When Mn3SiSe5 (P21/c) is calculated with r2SCAN+rVV10, the atomic volume is 22.9 Å^3/atom.
When CsRb2TlAt4 (R-3m) is calculated with r2SCAN+rVV10, the atomic volume is 44.5 Å^3/atom.
When K5RbSi6B18 (P3m1) is calculated with r2SCAN, the atomic volume is 13.1 Å^3/atom.
When Cr3GeTe3 (P63/m) is calculated with r2SCAN, the atomic volume is 24.9 Å^3/atom.
When SnZn2Co (P42/mnm) is calculated with PBEsol, the atomic volume is 16.7 Å^3/atom.
When TiAl2O5 (C2/c) is calculated with r2SCAN, the atomic volume is 9.4 Å^3/atom.
We ran rev-vdW-DF2 on TaK3Se5 (P21) and found that its atomic volume is 27.8 Å^3/atom.
We ran r2SCAN+rVV10 on WAuSe3 (P21/m) and found that its atomic volume is 22.2 Å^3/atom.
We ran r2SCAN+rVV10 on Bi2GaSnTe6 (R-3m) and found that its atomic volume is 31.1 Å^3/atom.
When Ti4RhN3 (P63/mmc) is calculated with r2SCAN, the atomic volume is 10.9 Å^3/atom.
We ran PBEsol on Cr5MnN3 (Cm) and found that its atomic volume is 9.3 Å^3/atom.
We ran r2SCAN+rVV10 on VNi3P3 (Pnma) and found that its atomic volume is 12.1 Å^3/atom.